Computed values

We ran HSE06+D3(BJ) on trigonal Hf$_{3}$TiSe$_{8}$ (P$\bar{3}$m1, no. 164) (remark: doubtful: it includes the strain energy of another functional's geometry) and found that its mixing energy relative to HfSe$_{2}$ and TiSe$_{2}$ in the P$\bar{3}$m1 structure is 12.72 meV/atom. We ran LAK on HfTi3Se8 (P-3m1) (remark: doubtful: it includes the strain energy of another functional's geometry) and found that its mixing energy relative to HfSe$_{2}$ and TiSe$_{2}$ in the P$\bar{3}$m1 structure is 10.38 meV/atom.